Relaxed structures from a DFT study of Ta on Si's site at the C core of the 30° Shockley partial in SiC (F-43m)

They can include metastable forms and reference structures, such as a clean host or a free molecule. Learned potentials proposed many of the starting structures, and made any amorphous part.

The defect in the dipole's cell (C288Si287Ta, net moment 0.9 μB), relaxed in r2SCAN:
576
Lattice="16.4965 -15.1155 0.7512 15.6266 15.1155 -0.6638 0 0 12.3218" pbc="T T T"
C 9.613 7.234 -0.27
Si 20.34 5.346 -0.17
C 20.322 7.226 -0.175
Si 11.409 7.857 -0.188
Si 22.092 7.859 -0.23
C 11.425 9.751 -0.169
C 16.855 2.198 -0.056
Si 13.281 2.826 -0.088
Si 18.617 2.83 -0.082
C 13.227 4.712 -0.142
C 18.573 4.715 -0.127
Si 15.007 5.338 -0.123
C 14.989 7.225 -0.134
Si 16.768 7.849 -0.13
C 16.772 9.736 -0.106
Si 13.219 10.37 -0.109
Si 18.548 10.357 -0.124
C 18.568 12.243 -0.072
Si 11.676 0.299 0.045
Si 16.937 0.312 0.031
C 13.266 12.262 -0.039
Si 15.062 12.895 -0.019
C 9.98 -0.365 0.118
Si 9.995 -2.254 0.231
Si 20.631 -2.186 0.179
C 22.52 -5.329 0.32
C 24.321 -2.758 0.333
Si 8.256 -4.817 0.366
Si 24.315 -4.677 0.388
C 8.277 -2.996 0.36
C 6.464 -5.39 0.45
Si 4.704 -2.243 0.548
Si 26.146 -2.172 0.652
C 4.732 -0.341 0.658
Si 3.043 0.314 0.743
C 31.677 -0.323 0.844
Si 29.921 0.317 0.897
C 3.238 2.21 0.912
C 26.301 -0.284 0.953
Si 5.06 2.835 1.018
Si 26.519 2.895 1.135
C 5.101 4.722 1.069
C 26.543 4.766 1.168
Si 6.914 5.328 1.201
Si 8.712 7.876 1.245
C 7.373 -0.5 1.261
C 8.81 2.147 1.339
C 24.749 2.348 1.254
C 10.533 4.704 1.334
Si 22.993 5.388 1.284
C 22.984 7.256 1.293
Si 10.589 2.812 1.397
Si 21.27 2.845 1.398
C 15.905 4.711 1.425
C 21.235 4.729 1.362
Si 12.322 5.336 1.383
Si 17.679 5.338 1.414
C 12.307 7.227 1.365
C 17.659 7.223 1.405
Si 19.433 7.848 1.377
Si 14.095 7.851 1.404
C 14.106 9.742 1.43
C 19.432 9.73 1.397
Si 15.892 10.367 1.445
C 23.086 -0.308 1.489
Si 19.6 0.32 1.549
C 14.185 2.196 1.475
C 19.515 2.206 1.462
Si 15.956 2.825 1.473
C 15.932 12.259 1.507
Si 17.717 12.891 1.495
C 12.529 -0.326 1.622
C 17.845 -0.317 1.583
Si 9.013 0.266 1.576
Si 14.285 0.309 1.585
Si 24.724 0.529 1.59
C 14.391 -12.903 1.695
Si 16.167 -12.269 1.68
C 16.226 -10.381 1.734
Si 16.221 -4.717 1.741
C 16.174 -2.834 1.69
Si 12.615 -2.21 1.709
Si 17.943 -2.201 1.685
Si 12.687 -9.735 1.78
Si 18.009 -9.747 1.751
C 12.69 -7.856 1.798
C 18.03 -7.861 1.77
Si 14.464 -7.229 1.768
Si 19.815 -7.225 1.812
C 14.447 -5.347 1.755
C 19.81 -5.34 1.786
Si 10.891 -4.735 1.817
Si 21.598 -4.708 1.832
C 10.858 -2.854 1.782
C 21.556 -2.821 1.764
Si 7.363 -2.305 1.84
Si 23.333 -2.157 1.785
C 23.417 -7.882 1.923
Si 9.136 -7.248 1.895
C 9.126 -5.38 1.908
C 25.22 -5.329 1.965
Si 5.577 -4.767 2.007
C 5.591 -2.893 2.035
Si 27.026 -4.726 2.111
Si 5.802 0.274 2.114
C 27.064 -2.833 2.187
Si 28.88 -2.217 2.261
C 2.187 -0.327 2.274
Si 0.437 0.314 2.325
C 29.026 -0.322 2.414
Si 27.291 0.324 2.503
C 5.992 2.154 2.522
C 27.373 2.225 2.645
Si 25.659 5.386 2.73
Si 7.828 2.748 2.795
Si 23.887 2.948 2.823
C 7.817 4.665 2.773
C 23.875 4.801 2.813
Si 9.613 5.324 2.845
C 9.61 7.229 2.811
Si 22.095 7.865 2.85
C 22.162 2.226 2.938
C 13.224 4.708 2.94
Si 20.342 5.348 2.91
C 14.989 7.225 2.946
C 20.325 7.23 2.905
Si 16.769 7.85 2.95
Si 11.405 7.856 2.892
C 11.42 9.752 2.912
Si 22.22 0.333 3.039
C 11.493 2.184 2.975
C 16.858 2.198 3.023
Si 13.275 2.82 2.995
Si 18.619 2.831 2.997
C 18.575 4.716 2.953
Si 15.005 5.336 2.958
C 16.778 9.74 2.974
Si 13.215 10.371 2.973
Si 18.558 10.363 2.955
C 13.258 12.263 3.045
C 18.6 12.257 3.005
C 15.194 -0.321 3.129
C 20.485 -0.309 3.117
Si 11.593 0.301 3.137
Si 16.946 0.312 3.109
Si 15.053 12.895 3.062
C 17.055 -12.904 3.201
Si 18.849 -12.272 3.217
C 13.513 -2.841 3.247
Si 15.274 -2.205 3.218
C 9.797 -0.345 3.217
Si 13.52 -12.264 3.254
C 13.564 -10.375 3.304
C 18.903 -10.382 3.287
Si 15.341 -9.745 3.284
C 15.353 -7.86 3.305
Si 17.132 -7.23 3.307
C 11.787 -5.358 3.342
C 17.12 -5.345 3.291
Si 13.554 -4.722 3.296
Si 18.9 -4.713 3.309
C 18.853 -2.83 3.251
Si 9.95 -2.222 3.314
Si 20.627 -2.192 3.265
Si 20.698 -9.753 3.351
C 10.032 -7.866 3.409
C 20.72 -7.861 3.361
Si 11.802 -7.234 3.35
Si 22.517 -7.233 3.436
C 22.522 -5.328 3.4
C 8.183 -2.82 3.449
C 24.33 -2.749 3.41
C 6.457 -5.375 3.531
Si 8.221 -4.739 3.451
Si 24.317 -4.675 3.468
Si 4.767 -2.248 3.619
Si 26.175 -2.185 3.729
C 4.946 -0.352 3.707
Si 3.144 0.301 3.803
C 31.651 -0.323 3.927
C 26.416 -0.318 4.045
Si 29.901 0.317 3.985
Si 24.77 0.527 3.954
C 3.259 2.197 3.986
Si 5.071 2.814 4.048
C 5.104 4.71 4.136
Si 26.531 2.903 4.22
C 26.548 4.771 4.25
C 24.777 2.342 4.34
Si 6.909 5.321 4.272
Si 8.71 7.874 4.323
C 8.757 2.125 4.423
C 10.521 4.692 4.415
C 21.233 4.73 4.443
Si 22.991 5.39 4.372
C 12.303 7.222 4.445
C 22.982 7.257 4.374
C 19.512 2.206 4.543
Si 10.563 2.796 4.477
Si 21.266 2.846 4.482
C 15.906 4.711 4.505
Si 12.316 5.329 4.463
Si 17.679 5.337 4.494
C 17.658 7.222 4.485
Si 14.093 7.848 4.483
Si 19.432 7.846 4.457
C 14.105 9.74 4.509
C 19.429 9.727 4.48
Si 15.891 10.366 4.523
C 23.195 -0.273 4.594
Si 14.289 0.308 4.646
Si 19.588 0.32 4.639
C 14.188 2.195 4.552
Si 15.958 2.824 4.552
C 15.933 12.258 4.58
Si 17.719 12.891 4.564
C 12.536 -0.329 4.669
C 17.837 -0.317 4.668
C 14.389 -12.902 4.773
Si 16.172 -12.269 4.752
C 16.225 -10.38 4.813
Si 18.011 -9.747 4.826
C 18.03 -7.86 4.849
Si 14.464 -7.227 4.85
C 14.446 -5.346 4.838
Si 16.22 -4.717 4.824
C 10.859 -2.86 4.836
C 16.172 -2.833 4.774
C 21.573 -2.809 4.844
Si 12.615 -2.214 4.775
Si 17.94 -2.201 4.768
Si 8.939 0.258 4.822
Si 12.69 -9.732 4.861
C 12.691 -7.854 4.881
Si 19.819 -7.23 4.886
C 19.814 -5.34 4.865
Si 10.892 -4.739 4.883
Si 21.604 -4.702 4.912
Si 23.361 -2.141 4.873
C 23.416 -7.886 5.002
Si 9.137 -7.251 4.956
C 9.128 -5.385 4.953
C 25.218 -5.33 5.046
Si 5.574 -4.774 5.097
C 5.579 -2.905 5.145
Si 7.341 -2.304 5.096
Si 27.022 -4.728 5.196
C 27.058 -2.834 5.28
Si 28.872 -2.211 5.349
C 2.197 -0.326 5.316
Si 0.443 0.313 5.379
Si 5.725 0.283 5.351
C 29.001 -0.316 5.515
Si 27.244 0.336 5.602
C 5.958 2.173 5.587
C 7.345 -0.496 5.674
C 27.372 2.23 5.729
Si 25.654 5.388 5.811
Si 7.805 2.761 5.874
Si 23.892 2.906 5.892
C 7.809 4.67 5.853
C 23.879 4.779 5.889
Si 9.609 5.324 5.926
C 9.608 7.229 5.89
Si 22.092 7.858 5.931
C 11.508 2.184 6.046
C 22.159 2.227 6.014
C 13.226 4.711 6.018
C 18.573 4.715 6.034
Si 15.006 5.337 6.037
Si 20.34 5.346 5.991
C 14.988 7.224 6.027
C 20.322 7.226 5.986
Si 16.767 7.848 6.03
Si 11.405 7.854 5.972
C 11.423 9.748 5.992
Si 18.547 10.356 6.034
Si 22.255 0.344 6.101
C 16.855 2.198 6.105
Si 13.28 2.825 6.07
Si 18.618 2.83 6.079
C 16.771 9.735 6.054
Si 13.217 10.369 6.051
C 18.567 12.243 6.085
C 13.265 12.261 6.121
Si 15.061 12.894 6.139
C 15.177 -0.32 6.212
C 20.502 -0.303 6.18
Si 11.675 0.298 6.204
Si 16.937 0.312 6.192
C 17.056 -12.906 6.273
Si 13.518 -12.265 6.333
Si 18.849 -12.276 6.28
C 13.503 -2.836 6.329
C 18.857 -2.829 6.328
Si 15.267 -2.204 6.3
Si 20.631 -2.186 6.34
C 9.98 -0.366 6.275
C 13.564 -10.376 6.385
C 18.904 -10.386 6.36
Si 20.699 -9.761 6.415
Si 15.34 -9.745 6.362
C 15.354 -7.86 6.384
C 20.721 -7.868 6.439
Si 11.798 -7.23 6.432
Si 17.133 -7.23 6.385
C 11.778 -5.351 6.424
C 17.122 -5.346 6.371
Si 13.549 -4.719 6.377
Si 18.901 -4.713 6.386
Si 9.995 -2.256 6.389
C 10.023 -7.853 6.49
Si 22.516 -7.239 6.514
C 22.519 -5.333 6.48
Si 8.256 -4.821 6.524
Si 24.313 -4.68 6.549
C 8.277 -3.001 6.516
C 24.32 -2.76 6.494
C 6.464 -5.391 6.612
Si 4.705 -2.246 6.698
Si 26.146 -2.174 6.812
C 4.732 -0.347 6.801
Si 3.043 0.309 6.896
C 31.675 -0.324 6.999
C 26.301 -0.285 7.113
Si 29.919 0.316 7.053
C 3.229 2.203 7.072
Si 5.048 2.818 7.094
C 5.098 4.708 7.223
Si 26.519 2.895 7.296
C 26.543 4.766 7.329
C 7.383 -0.519 7.403
C 24.749 2.348 7.415
Si 6.91 5.322 7.353
Si 22.993 5.387 7.446
Si 8.711 7.873 7.404
C 8.806 2.142 7.478
Si 10.587 2.81 7.547
C 10.53 4.702 7.492
C 21.235 4.729 7.523
Si 12.321 5.334 7.543
C 12.306 7.226 7.525
C 22.984 7.256 7.455
Si 19.433 7.848 7.537
C 23.086 -0.309 7.65
C 14.184 2.195 7.634
C 19.515 2.205 7.624
Si 15.955 2.825 7.634
Si 21.27 2.845 7.56
C 15.905 4.711 7.586
Si 17.679 5.338 7.575
C 17.659 7.224 7.565
Si 14.094 7.85 7.564
C 14.105 9.741 7.591
C 19.431 9.731 7.557
Si 15.89 10.365 7.605
Si 17.712 12.883 7.65
C 17.845 -0.317 7.744
Si 9.012 0.262 7.731
Si 14.285 0.309 7.745
Si 19.6 0.32 7.71
C 15.929 12.256 7.667
C 14.389 -12.903 7.848
Si 16.163 -12.269 7.821
Si 17.943 -2.202 7.846
C 12.528 -0.326 7.782
Si 24.724 0.528 7.751
C 16.225 -10.381 7.891
Si 12.687 -9.735 7.94
Si 18.008 -9.749 7.9
C 18.03 -7.863 7.928
Si 14.464 -7.229 7.929
C 14.447 -5.347 7.916
C 19.81 -5.344 7.944
Si 16.221 -4.717 7.902
C 10.857 -2.854 7.942
C 16.174 -2.834 7.851
C 21.556 -2.822 7.925
Si 12.614 -2.21 7.869
Si 23.332 -2.158 7.946
C 12.69 -7.856 7.959
Si 19.816 -7.23 7.961
Si 10.891 -4.735 7.978
Si 21.598 -4.71 7.991
Si 7.369 -2.317 7.996
C 23.415 -7.888 8.084
Si 9.136 -7.249 8.057
C 9.126 -5.38 8.069
C 25.219 -5.331 8.126
Si 5.577 -4.766 8.168
C 5.59 -2.888 8.195
Si 5.815 0.232 8.227
Si 27.025 -4.727 8.272
C 27.064 -2.833 8.347
Si 28.88 -2.217 8.421
C 2.175 -0.337 8.424
Si 0.425 0.31 8.479
C 29.026 -0.322 8.574
C 6.064 2.096 8.555
Si 27.291 0.324 8.663
C 27.374 2.225 8.805
Si 7.875 2.753 8.949
C 7.819 4.666 8.934
Si 25.659 5.386 8.892
Si 23.888 2.948 8.984
C 23.876 4.801 8.974
Si 9.621 5.327 9.005
C 9.612 7.23 8.972
Si 22.095 7.866 9.011
C 11.491 2.184 9.132
C 22.162 2.226 9.099
C 13.223 4.708 9.099
C 18.575 4.716 9.114
Si 15.006 5.336 9.119
Si 20.342 5.349 9.071
C 14.989 7.225 9.107
C 20.324 7.231 9.066
Si 11.407 7.857 9.053
Si 16.77 7.85 9.11
C 16.778 9.741 9.134
C 11.421 9.752 9.073
Si 13.215 10.371 9.133
Si 18.558 10.364 9.115
Si 22.22 0.333 9.2
C 16.858 2.199 9.184
Si 13.274 2.82 9.154
Si 18.619 2.831 9.158
C 13.257 12.264 9.205
C 18.599 12.262 9.165
Si 15.053 12.894 9.223
C 17.026 -12.906 9.348
Si 18.803 -12.274 9.345
C 15.193 -0.32 9.29
C 20.485 -0.309 9.278
Si 11.593 0.302 9.297
Si 16.946 0.312 9.27
Si 13.521 -12.265 9.411
C 18.898 -10.387 9.445
Si 15.341 -9.747 9.442
C 13.513 -2.841 9.409
C 18.854 -2.831 9.411
Si 15.274 -2.205 9.379
Si 20.627 -2.193 9.425
C 9.795 -0.345 9.377
C 13.564 -10.376 9.464
Si 20.686 -9.744 9.485
C 15.354 -7.861 9.465
C 20.718 -7.858 9.517
Si 11.803 -7.234 9.511
Si 17.133 -7.231 9.465
C 11.787 -5.358 9.503
C 17.121 -5.347 9.452
Si 13.554 -4.722 9.457
Si 18.9 -4.715 9.467
Si 9.951 -2.222 9.475
C 10.032 -7.866 9.57
Si 22.519 -7.232 9.594
C 22.522 -5.329 9.56
Si 8.221 -4.739 9.612
Si 24.317 -4.675 9.628
C 8.183 -2.82 9.611
C 24.33 -2.749 9.57
C 6.456 -5.372 9.693
Si 4.766 -2.246 9.781
Si 26.176 -2.185 9.89
C 4.94 -0.321 9.864
Si 3.098 0.266 9.959
C 31.65 -0.324 10.088
Si 29.899 0.317 10.146
Si 24.771 0.527 10.115
C 3.109 2.15 10.144
C 26.417 -0.317 10.206
Ta 5.063 2.758 10.191
C 5.114 4.798 10.316
Si 26.533 2.902 10.381
C 26.549 4.771 10.411
Si 6.941 5.343 10.444
C 24.779 2.342 10.501
Si 22.991 5.391 10.532
C 22.983 7.258 10.534
Si 8.719 7.883 10.485
C 8.769 2.128 10.593
Si 10.575 2.798 10.641
Si 21.266 2.846 10.643
C 10.525 4.695 10.576
C 21.234 4.73 10.603
Si 12.319 5.331 10.624
C 12.305 7.224 10.606
C 17.658 7.223 10.646
Si 14.094 7.849 10.645
Si 19.432 7.847 10.618
C 19.429 9.729 10.641
C 14.187 2.195 10.713
C 19.512 2.206 10.704
Si 15.957 2.825 10.712
C 15.906 4.711 10.666
Si 17.679 5.338 10.655
C 14.106 9.74 10.67
Si 15.891 10.365 10.685
C 15.931 12.256 10.743
Si 17.715 12.884 10.732
C 12.535 -0.328 10.83
C 17.837 -0.317 10.828
C 23.195 -0.273 10.755
Si 14.288 0.309 10.807
Si 19.588 0.32 10.8
C 14.386 -12.903 10.934
Si 16.164 -12.269 10.913
C 16.173 -2.834 10.934
Si 12.615 -2.213 10.937
Si 17.941 -2.202 10.929
C 16.225 -10.381 10.974
Si 12.691 -9.733 11.022
Si 18.008 -9.746 10.987
C 12.692 -7.854 11.042
C 18.031 -7.861 11.01
Si 14.465 -7.228 11.011
Si 19.817 -7.227 11.048
C 14.447 -5.347 10.999
C 19.815 -5.339 11.025
Si 10.892 -4.738 11.045
Si 16.22 -4.717 10.984
C 10.859 -2.859 10.998
C 21.573 -2.808 11.004
Si 23.362 -2.14 11.033
Si 8.946 0.257 10.985
Si 9.136 -7.25 11.118
C 9.127 -5.383 11.115
Si 21.605 -4.701 11.072
C 23.426 -7.873 11.164
C 25.221 -5.325 11.207
Si 5.574 -4.77 11.259
C 5.578 -2.896 11.307
Si 7.345 -2.305 11.26
Si 27.025 -4.725 11.358
C 27.06 -2.832 11.441
Si 28.874 -2.21 11.511
C 2.189 -0.336 11.488
Si 0.436 0.31 11.546
Si 5.731 0.253 11.542
C 29.002 -0.315 11.678
C 7.354 -0.497 11.839
Si 27.245 0.336 11.764
C 6.039 2.152 11.865
C 27.373 2.23 11.892
C 7.821 4.678 12.021
C 23.879 4.779 12.049
Si 25.655 5.388 11.972
Si 7.86 2.768 12.074
Si 23.893 2.907 12.053
Si 9.62 5.33 12.091
C 11.509 2.186 12.213
C 22.159 2.227 12.174
C 20.502 -0.303 12.341
Si 22.255 0.344 12.262
C 17.036 -12.906 12.446
C 15.176 -0.32 12.373
Si 13.52 -12.265 12.498
Si 18.814 -12.268 12.476
C 13.565 -10.377 12.547
C 18.903 -10.382 12.524
Si 15.341 -9.747 12.526
C 15.355 -7.861 12.546
Si 17.134 -7.23 12.547
C 17.123 -5.346 12.532
Si 13.549 -4.719 12.538
Si 18.902 -4.713 12.548
C 13.503 -2.836 12.49
C 18.857 -2.829 12.489
Si 15.267 -2.204 12.46
Si 20.692 -9.734 12.608
C 20.717 -7.851 12.608
Si 11.798 -7.231 12.592
C 11.778 -5.351 12.585
C 10.023 -7.853 12.651
Si 22.518 -7.232 12.679
